| Formula | Space group | Functional | Remark | Result |
|---|---|---|---|---|
| cesium rubidium fluoride (Cs$_{3}$RbF$_{4}$) | Pm-3m, #221 | GGA-PBEsol | - | G$_{VRH}$ 11.32 GPa; Young's modulus (Voigt–Reuss–Hill average) 29.67 GPa; highest Gamma-point phonon wavenumber of the calculated cell 146.6 1/cm; formation energy referenced to the Fm-3m phases of RbF and CsF 9.577 meV/atom; Poisson's ratio (Hill) 0.311; longitudinal wave velocity of the polycrystalline aggregate 3.004 km/s |
| manganese tantalum oxide (MnTaO$_{4}$) | C2/m, #12 | GGA-PBE | doubtful: the gap is so narrow that the bands may be inverted | electron band mass 2.36 m_e |